Simulation summary

Formula; Symmetry; Functional; Result
Al4P3As; Pm; GGA-PBEsol; theoretical VBM–CBM gap 1.32 eV
tetragonal HfGeSi2O8; I-4m2, no. 119; WC; theoretical smallest direct gap 1.574 eV